Q: What does HSE06 (relaxed in HSE06) + transition-state theory with r2SCAN prefactors give for interstitial hydrogen in low-density amorphous InGaZnO₄ (4.75 g/cm³) (structure 7, 168 atoms per cell) (remark: a learned potential made the glass; the activation energy is too high, to judge by measurements)?
A: The activation energy of the defect's diffusivity (charge +1, 100 to 400 °C) is 1.60 eV and the log10 of the diffusivity's Arrhenius prefactor in cm²/s (charge +1, 100 to 400 °C) is -0.8.